tetragonal Hf2CO2 in I-4m2, no. 119, at 3 GPa | PBEsol | lattice constant a 3.467 Å | lattice constant c 11.46 Å | density 9.666 g/cm³ | mean distance to the nearest neighbour 2.014 Å | mean distance from the Hf site to its 4 nearest neighbours 2.072 Å